Computed values

Formula & Symmetry & Theory & Volume [Å³ per atom] \\
\hline
HfZrTi2S8 & Pmm2 & MACE-MPA-0+D3(BJ) (machine-learned potential) & 21.4 \\